First-principles data

1. diamond cubic tin: WC calculated band gap 0.00 eV; vs measured: band gap 0.0 eV (α, 300 K)
2. S (Pnnm), +0.8% biaxial strain in the (010) plane: HSE12 calculated band gap 3.56 eV; vs measured: unstrained S (orthorhombic, Fddd): band gap 2.6 eV
3. NbCu (P4/nmm, tetragonal): HSE calculated band gap 0.00 eV
4. HfPtS₄ (P1, triclinic): LC-ωPBE calculated band gap 6.46 eV
5. Fe₆PtPd (Fm3̄m, cubic), +1.5% uniaxial deformation along [001], cell otherwise fixed: MS2 calculated band gap 0.00 eV
6. Pb₂CdSn₃S₆ (C2/m, monoclinic), uniaxial [100] strain of -1%: GGA-PBEsol calculated band gap 0.15 eV
7. Ga₂BN₃ (Imm2, orthorhombic), at 2.5 GPa: r²SCAN calculated band gap 3.21 eV
8. B1-molybdenum mononitride (Fm3̄m, cubic): GGA-PBEsol calculated band gap 0.00 eV; vs measured: band gap 0 eV (B1, a metal, no gap)
9. HgTiPt6 (P4/mmm): HSE calculated band gap 0.00 eV
10. C8H5ClN4 (P-1): rVV10 (remark: doubtful: the cell isn't fully relaxed) calculated band gap 2.50 eV
11. C₂H₈N₄O₃ (P2₁/c, monoclinic), at 1 GPa: HSE06+D3(BJ) calculated band gap 6.94 eV
12. KAsHf₂O₆ (Amm2, orthorhombic): GGA-PBEsol calculated band gap 3.31 eV
13. ordered Mg₀.₅Cd₀.₅S (P3m1, trigonal): LDA calculated band gap 1.87 eV
14. manganese metagermanate (C2/c, monoclinic), FM: r²SCAN (remark: doubtful) calculated band gap 0.67 eV
15. Co₆PdNi₅ (Immm, orthorhombic): mTASK calculated band gap 0.00 eV
16. Ni3P2 (P4/mbm), at 6 GPa: mBEEF calculated band gap 0.00 eV